Simulation summary

crystal, space group, case, method, remark, result
alpha-Sr₃(PO₄)₂, R3̄m, "carbon atom occupying an oxygen lattice site, site 6c at 0 0 0.33", DD-RSH-CAM, further charges may be stable, (+4/+1) level relative to the valence band maximum 3.67 eV; (+4/+1) level's depth below the conduction band minimum 5.91 eV; (+1/0) level relative to the valence band maximum 4.63 eV; (+1/0) level's depth below the conduction band minimum 4.95 eV; (0/-1) level relative to the valence band maximum 5.84 eV; (0/-1) level's depth below the conduction band minimum 3.73 eV
Ca1 Ga2 O4, Pna2₁, "calcium self-interstitial, in the growth that favours it most", r2SCAN with HSE06 band edges, further charges may be stable, formation energy in the +2 charge state with the Fermi level at the valence band maximum -4.38 eV; formation energy in the +1 charge state with the Fermi level at the valence band maximum 0.34 eV; formation energy in the 0 charge state with the Fermi level at the valence band maximum 5.17 eV
C₁₂H₁₂Br₂N₂Zn, P1̄, "(011̄) slab, terminated by H (out of CH₃), with CH (out of ZnCH₂), half a layer of C, N, 2 H (out of 3 H) and CH beneath, from the bulk band edges", HSE, -, electron affinity (EA) 2.14 eV
NbSbSe4, C2/m, -, r2SCAN+rVV10, -, monolayer WF 5.39 eV; monolayer thickness between outermost atomic centers 3.11 Å; lattice strain on going from bulk to free-standing monolayer -0.2 %; interlayer spacing in the crystal 6.03 Å; closest interlayer contact distance 3.58 Å
Cl3 Cs1 Sc1, P6₃/mmc, -, r2SCAN+rVV10, -, E_form -2.37 eV per atom
Cu1 Ga1 Hg2 S4, I4̄, "(110) slab, terminated by half a layer of CuHg, with S beneath, from the bulk band edges", HSE, -, ionization potential (IP) 6.59 eV
Co2Si-type Sr₂Ge, -, "(101) slab, Sr-terminated, with Ge beneath and, on the other side, Sr-terminated, with SrGe beneath", r²SCAN, -, surface energy γ̄ (mean of top and bottom surfaces) 0.73 J m-2; mean tensile surface stress averaged over in-plane directions 0.5 N/m
MgGa2TeSe3, P1, "(001) surface, ending in half a plane of Ga over 2 Se, from the bulk band edges", HSE, -, ionization potential (IP) 6.82 eV